DFT results

1. ScZnAlO4 (space group R3m): rigid-ion Morse (force field) Voigt–Reuss–Hill shear modulus 72.03 GPa, isotropic Young's modulus in the Voigt–Reuss–Hill (VRH) scheme 193.1 GPa, second-order elastic constant C11 295.1 GPa, second-order elastic constant C12 162.0 GPa, second-order elastic constant C13 151.2 GPa, second-order elastic constant C33 292.0 GPa
2. ordered Mg₀.₅Zn₀.₅O (space group Pmc2₁): DFT-PBEsol Voigt–Reuss–Hill shear modulus 42.69 GPa, isotropic Young's modulus in the Voigt–Reuss–Hill (VRH) scheme 115.7 GPa, VRH Poisson's ratio 0.355, longitudinal wave velocity of the polycrystalline aggregate 6.673 km s⁻¹, polycrystalline shear wave velocity 3.165 km s⁻¹
3. TaOSe (space group Cmmm): MACE-MPA-0 (machine-learned potential) Voigt–Reuss–Hill shear modulus 63.33 GPa, isotropic Young's modulus in the Voigt–Reuss–Hill (VRH) scheme 164.2 GPa, VRH Poisson's ratio 0.296, longitudinal wave velocity of the polycrystalline aggregate 4.909 km s⁻¹, polycrystalline shear wave velocity 2.641 km s⁻¹, Debye characteristic temperature from elastic data 342.6 K
4. barium tin sulfide BaSnS₂ (space group R3̄m): PET-OMat-S (machine-learned potential) Voigt–Reuss–Hill shear modulus 23.91 GPa, isotropic Young's modulus in the Voigt–Reuss–Hill (VRH) scheme 60.99 GPa, second-order elastic constant C11 73.18 GPa, second-order elastic constant C12 26.74 GPa, second-order elastic constant C13 35.12 GPa, second-order elastic constant C33 66.77 GPa
5. ordered Ba₀.₅Ca₀.₅HfO₃ (space group Pm): MACE-MPA-0 (machine-learned potential) (remark: doubtful) Voigt–Reuss–Hill shear modulus 54.37 GPa, isotropic Young's modulus in the Voigt–Reuss–Hill (VRH) scheme 144.6 GPa, VRH Poisson's ratio 0.330, longitudinal wave velocity of the polycrystalline aggregate 5.454 km s⁻¹, polycrystalline shear wave velocity 2.747 km s⁻¹, Debye characteristic temperature from elastic data 375.8 K
6. ordered Ge₀.₁₂₅Si₀.₈₇₅ (space group Pm), keeping the PbSi₇ lattice: DFT-PBEsol Voigt–Reuss–Hill shear modulus 56.37 GPa, isotropic Young's modulus in the Voigt–Reuss–Hill (VRH) scheme 130.8 GPa, VRH Poisson's ratio 0.161, longitudinal wave velocity of the polycrystalline aggregate 7.389 km s⁻¹, polycrystalline shear wave velocity 4.699 km s⁻¹
7. ordered Fe₂Sb₀.₅As₀.₅ (space group P4mm): PET-OMat-S (machine-learned potential) Voigt–Reuss–Hill shear modulus 23.80 GPa, isotropic Young's modulus in the Voigt–Reuss–Hill (VRH) scheme 66.43 GPa, second-order elastic constant C11 137.2 GPa, second-order elastic constant C12 68.81 GPa, second-order elastic constant C13 92.74 GPa, second-order elastic constant C33 206.7 GPa
8. BaZnSbF (space group P4/nmm): DFT-PBE Voigt–Reuss–Hill shear modulus 13.03 GPa, isotropic Young's modulus in the Voigt–Reuss–Hill (VRH) scheme 35.39 GPa, second-order elastic constant C11 79.93 GPa, second-order elastic constant C12 27.63 GPa, second-order elastic constant C13 29.56 GPa, second-order elastic constant C33 49.38 GPa